{"compound": "CuMgInTe3", "space_group": "Cm", "method": "r2SCAN+rVV10 and r2SCAN", "polaronic hole mass [m₀]": 0.48}
{"compound": "luzonite-type In3GaAs4", "space_group": "P-43m", "system": "interstitial In", "method": "r2SCAN+rVV10 with HSE06 band edges", "remark": "further charges may be stable", "triple donor level (3+/2+) above Ev [eV]": 0.02, "triple donor level (3+/2+) below Ec [eV]": 0.56, "double donor level (2+/+) above Ev [eV]": 0.24, "double donor level (2+/+) below Ec [eV]": 0.34, "donor level (+/0) above Ev [eV]": 0.58, "donor level (+/0) below Ec [eV]": 0.00}
{"compound": "alpha-Bi2Mo3O12", "method": "DFT (r2SCAN)", "polaronic hole mass [m₀]": 4.9}
{"compound": "Cu2O", "space_group": "P2_1/m", "method": "HSE06 + SOC", "electrical conductivity per relaxation time σ/τ of the undoped material at room temperature [×10¹⁸ per Ω m s]": 0.0013, "electrical conductivity per relaxation time σ/τ of the undoped material at 600 K [×10¹⁸ per Ω m s]": 0.11, "electrical conductivity per relaxation time σ/τ of the undoped material at 900 K [×10¹⁸ per Ω m s]": 0.60}
{"compound": "Ba2IrRh", "space_group": "Amm2", "system": "193Ir Mössbauer spectrum", "method": "DFT (r2SCAN)", "Ir quadrupole splitting [mm/s]": -0.29, "electric field gradient (EFG) Vzz at iridium nuclei [×10²¹ V/m²]": -1.86, "ηQ(Ir)": 0.23}
{"compound": "Co2Hf2Si3Zr", "space_group": "Cmcm", "method": "r2SCAN + SOC", "anisotropy constant K [MJ/m³]": 0.18, "magnetic anisotropy energy (MAE) [meV per magnetic atom]": 0.070}
{"compound": "Mn8Ta3Ti", "space_group": "P3m1", "method": "DFT (r2SCAN)", "distance to the convex hull [meV atom⁻¹]": 3}
{"compound": "Au6In", "space_group": "R-3", "system": "197Au Mössbauer spectrum", "method": "DFT (r2SCAN)", "Au quadrupole splitting [mm/s]": -0.70, "electric field gradient (EFG) Vzz at gold nuclei [×10²¹ V/m²]": -5.88, "ηQ(Au)": 0.86}
{"compound": "GeIr2La4", "space_group": "I-42d", "method": "DFT (r2SCAN)", "absolute value of eQV_zz/h at the iridium nucleus [MHz]": 615, "maximum iridium nuclear quadrupole resonance (NQR) frequency [MHz]": 310}
{"compound": "As4Ca3Ir2", "space_group": "C2/m", "system": "193Ir Mössbauer spectrum", "method": "DFT (r2SCAN)", "Ir quadrupole splitting [mm/s]": 1.18, "electric field gradient (EFG) Vzz at iridium nuclei [×10²¹ V/m²]": 7.12, "ηQ(Ir)": 0.70}
{"compound": "B6O13Zn4", "space_group": "I-43m", "system": "at T = 600 K", "method": "DFT (r2SCAN)", "frequency ω at which the normalized cumulative κL reaches 50% [cm^-1]": 77, "frequency ω at which the normalized cumulative κL reaches 90% [cm^-1]": 398}
{"compound": "MnSi2TaY2", "space_group": "P-4m2", "method": "r2SCAN + SOC", "Y orbital moment for magnetization along the c axis [μB]": -0.004, "Mn orbital moment for magnetization along the c axis [μB]": 0.037, "orbital moment μL of Y for spins parallel to the a axis [μB]": 0.002, "orbital moment μL of Ta for spins parallel to the a axis [μB]": -0.005, "orbital moment μL of Mn for spins parallel to the a axis [μB]": 0.003}
{"compound": "SnTiZr2", "space_group": "P4/mmm", "method": "DFT (r2SCAN)", "remark": "With all its spins parallel, the crystal lies 36 meV per spin above this order in r2SCAN, which is far less than in the model. So its spins don't follow the model, and none of these values can be relied on", "Weiss temperature θW [K]": -564}
{"compound": "Pt5Rh", "space_group": "C2/m", "method": "r2SCAN + SOC", "orbital magnetic moment of rhodium with spins along [0.13 0 1] [μB]": 0.038, "orbital moment μL of Rh for b-axis magnetisation [μB]": -0.002}
{"compound": "AuCNSc3", "space_group": "P-3m1", "method": "DFT (r2SCAN)", "formation energy per atom [eV/atom]": -1.12}
{"compound": "Fe4Ge2Yb", "space_group": "P4_2/mnm", "method": "DFT (r2SCAN)", "hyperbolic spectral bandwidth Δ(ħω) [eV]": 0.00}
{"compound": "Th2CH", "space_group": "P3m1", "method": "DFT (r2SCAN)", "magnetic moment per atom [μB/atom]": 0.00}
{"compound": "LaAuSb", "space_group": "P63/mmc", "system": "holes", "method": "r2SCAN + SOC", "remark": "The undoped crystal's own electrons and holes change the coefficient by 10 μV/K or more up to 10²⁰ per cm³ at 300 K, up to 10²⁰ at 600 K and up to 10²⁰ at 900 K, and the second set's often at heavier doping and lower temperature too. Those values, of which some even have their sign reversed, hang on the overlap, and on giving electrons and holes the same relaxation time. r2SCAN can close a real gap", "S at carrier concentration 1e+18 cm⁻³ and T = 900 K [μV K⁻¹]": -2, "S at carrier concentration 1e+19 cm⁻³ and T = 900 K [μV K⁻¹]": 1, "S at carrier concentration 1e+20 cm⁻³ and T = 900 K [μV K⁻¹]": 24}
{"compound": "BNaO4Si", "space_group": "P6_3", "method": "DFT (r2SCAN)", "remark": "signs depend on the cell's orientation", "second-order NLO tensor element d31 [pm/V]": -0.08, "second-order NLO tensor element d33 [pm/V]": 0.08}
{"compound": "As2HfO7", "space_group": "P2_1/c", "system": "Nb replacing Hf (Nb_Hf)", "method": "r2SCAN with HSE06 band edges", "remark": "further charges may be stable", "transition level (+/−) above Ev [eV]": 4.23, "transition level (+/−) below Ec [eV]": 2.02, "transition level (−/3−) above Ev [eV]": 4.47, "transition level (−/3−) below Ec [eV]": 1.77}
{"compound": "F6IrRb", "space_group": "R-3m", "method": "DFT (r2SCAN)", "electric field gradient (EFG) Vzz at iridium nuclei [×10²¹ V/m²]": -50.1, "ηQ(Ir)": 0.00, "absolute value of eQV_zz/h at the iridium nucleus [MHz]": 989, "maximum iridium nuclear quadrupole resonance (NQR) frequency [MHz]": 495}
{"compound": "B4CaFe", "space_group": "Cmmm", "method": "r2SCAN + SOC", "orbital moment μL of Fe for b-axis magnetisation [μB]": 0.014}
{"compound": "CrFeGaV", "space_group": "F-43m", "method": "DFT (r2SCAN)", "μ0M [T]": 0.81, "P(EF) [%]": -3}
{"compound": "AgO8OsP2", "space_group": "C2/m", "method": "r2SCAN shifted to the HSE06 gap", "coefficient of direct absorption for 589 nm light [per μm]": 21}
{"compound": "double perovskite La2CoFeO6", "space_group": "P21/c", "method": "r2SCAN+U", "magnetic moment per atom [μB/atom]": 0.50}
{"compound": "FeY", "space_group": "P6_3/mmc", "method": "r2SCAN + SOC", "orbital moment μL of Y for spins parallel to the a axis [μB]": -0.006}
{"compound": "Cr2Pd9Pt", "space_group": "P4/mmm", "method": "r2SCAN + SOC", "anisotropy constant K [MJ/m³]": -0.30, "magnetic anisotropy energy (MAE) [meV per magnetic atom]": -0.17}
{"compound": "Mg2N3V", "space_group": "Cmc2_1", "method": "DFT (r2SCAN)", "polaronic electron mass [m₀]": 2.1, "polaronic hole mass [m₀]": 2.5}
{"compound": "InIrZr", "space_group": "Pnma", "system": "193Ir Mössbauer spectrum", "method": "DFT (r2SCAN)", "Ir quadrupole splitting [mm/s]": 3.99, "electric field gradient (EFG) Vzz at iridium nuclei [×10²¹ V/m²]": 24.6, "ηQ(Ir)": 0.57}
{"compound": "MnO6OsRb", "space_group": "P312", "system": "189Os Mössbauer spectrum", "method": "DFT (r2SCAN)", "Os quadrupole coupling constant [mm/s]": -21.74, "electric field gradient (EFG) Vzz at osmium nuclei [×10²¹ V/m²]": -30.5, "ηQ(Os)": 0.19}
{"compound": "AlTiZn", "space_group": "Imma", "method": "r2SCAN + SOC", "orbital magnetic moment of titanium with spins along [0 1 −0.57] [μB]": -0.016, "orbital moment μL of Ti for spins parallel to the a axis [μB]": -0.011}
{"compound": "CdCu2Se2SiTe2", "space_group": "Fmm2", "system": "Gd replacing Cd (Gd_Cd)", "method": "r2SCAN+rVV10 with HSE06 band edges", "remark": "4f levels left out", "donor level (+/0) above Ev [eV]": 1.17, "donor level (+/0) below Ec [eV]": 0.01}